Calculated properties

Within r2SCAN on r2SCAN+rVV10 geometries, an F atom (bonded to Al of the surface) of intact adsorbed SF4 on clean α-Al2O3(0001) (θ = 0.73 nm⁻²) (remark: partly dissociated, with a bond stretched by over 18%; at best metastable, as a reacted form is lower) is found to have a ground-state Bader charge of F of -0.72 e.
An F atom (bonded to Xe, and to Hf of the surface) of intact adsorbed XeF2 on OH-terminated m-HfO2(001) (7.6 bridging OH nm⁻²) (θ = 0.95 nm⁻²) was studied in r2SCAN on r2SCAN+rVV10 geometries (remark: at best metastable, as a reacted form is lower), where its ground-state Bader charge of F equals -0.66 e.